crystal, symmetry, case, theory, remark, result
Ca2VO4Br, Pbcm, F_O, the study of a defect in HSE06 (on r2SCAN's structures), -, deepest defect level from the nearest band edge (HSE06) 2.06 eV; EC − ED of the dopant (HSE06) 2.10 eV
Bi4Te3S3, R3m, Zr_Bi, a hydrogen-like model (on r2SCAN+rVV10's band mass), a hydrogen-like estimate, deepest defect level from the nearest band edge (HSE06) 0.00 eV; HSE06 zirconium donor ionization energy 0.00 eV
Sr7HfN6, Pbcn, La_Sr, a hydrogen-like model (on r2SCAN's band mass), a hydrogen-like estimate, deepest defect level from the nearest band edge (HSE06) 0.02 eV; HSE06 lanthanum donor ionization energy 0.02 eV
Bi2O2Se, I4/mmm, Zr on Bi's site, a hydrogen-like model (on r2SCAN's band mass), a hydrogen-like estimate, deepest defect level from the nearest band edge (HSE06) 0.00 eV; HSE06 zirconium donor ionization energy 0.00 eV
Bi3ScS6, R-3, Zr_Bi, the study of a defect in HSE06 (with r2SCAN+rVV10's lattice and size correction), -, deepest defect level from the nearest band edge (HSE06) 0.11 eV; HSE06 zirconium donor ionization energy 0.11 eV
calcium-ferrite-type CaGa2O4, Pnma, Ga_i, the study of a defect in HSE06 (with r2SCAN's lattice and size correction), -, deepest defect level from the nearest band edge (HSE06) 1.84 eV
Ba2Y2O5, C2/m, Zr_Y, a hydrogen-like model (on r2SCAN's band mass), a hydrogen-like estimate, deepest defect level from the nearest band edge (HSE06) 0.04 eV; HSE06 zirconium donor ionization energy 0.04 eV
Lu2TiO5, Cmcm, Zr_i, the study of a defect in HSE06 (with r2SCAN's lattice and size correction), -, deepest defect level from the nearest band edge (HSE06) 1.36 eV
monoclinic SrNb2O6, -, H_i, the study of a defect in HSE06 (with r2SCAN's lattice and size correction), -, "deepest defect level from the nearest band edge (HSE06) 0.46 eV; EC − ED of interstitial hydrogen (HSE06) 0.46 eV; E_f(H_i⁺, EF = E_VBM) from HSE06 referenced to H2(g) -3.02 eV"
Bi3SbTe6, P21/m, Vac_Sb, the study of a defect in HSE06 (with r2SCAN+rVV10's lattice and size correction), -, deepest defect level from the nearest band edge (HSE06) 0.48 eV
Ba2Ti3Ta4O18, P21/c, F_O, the study of a defect in HSE06 (on r2SCAN's structures), -, deepest defect level from the nearest band edge (HSE06) 0.61 eV; EC − ED of the dopant (HSE06) 0.61 eV
ilmenite CdSnO3, R-3, F on O's site, a hydrogen-like model (on r2SCAN+rVV10's band mass), a hydrogen-like estimate, deepest defect level from the nearest band edge (HSE06) 0.02 eV; EC − ED of the dopant (HSE06) 0.02 eV
wolframite-type MgMoO4, P2/c, Zr_Mg, the study of a defect in HSE06 (with r2SCAN's lattice and size correction), -, deepest defect level from the nearest band edge (HSE06) 1.07 eV
Ti7Sn3O20, Cmmm, P_Ti, the study of a defect in HSE06 (with r2SCAN's lattice and size correction), -, deepest defect level from the nearest band edge (HSE06) 0.34 eV; HSE06 phosphorus donor ionization energy 0.34 eV
Ga8BiAs7, F-43m, Sb on Ga's site, the study of a defect in HSE06 (with r2SCAN's lattice and size correction), -, deepest defect level from the nearest band edge (HSE06) 0.03 eV
In2S3, I41/amd, Hf on In's site, a hydrogen-like model (on r2SCAN's band mass), a hydrogen-like estimate, deepest defect level from the nearest band edge (HSE06) 0.02 eV; HSE06 hafnium donor ionization energy 0.02 eV
MoSeS, P-3m1, Br_S, the study of a defect in HSE06 (with r2SCAN+rVV10's lattice and size correction), -, deepest defect level from the nearest band edge (HSE06) 0.48 eV; HSE06 bromine donor ionization energy 0.48 eV
Ge4Te3Se, R3m, F on Te's site, the study of a defect in HSE06 (with r2SCAN+rVV10's lattice and size correction), -, deepest defect level from the nearest band edge (HSE06) 0.15 eV; HSE06 fluorine donor ionization energy 0.15 eV
Zn2AlO2N, Cmc21, F_O, a hydrogen-like model (on r2SCAN+rVV10's band mass), a hydrogen-like estimate, deepest defect level from the nearest band edge (HSE06) 0.05 eV; EC − ED of the dopant (HSE06) 0.05 eV
Ba3BiP, P21/c, S_P, a hydrogen-like model (on r2SCAN+rVV10's band mass), a hydrogen-like estimate, deepest defect level from the nearest band edge (HSE06) 0.01 eV; HSE06 sulfur donor ionization energy 0.01 eV
Cd2OS, I-42d, Cr_Cd, the study of a defect in HSE06 (with r2SCAN's lattice and size correction), -, deepest defect level from the nearest band edge (HSE06) 0.50 eV
ZnIn4P4S, R3m, Al_i, the study of a defect in HSE06 (with r2SCAN's lattice and size correction), -, deepest defect level from the nearest band edge (HSE06) 0.42 eV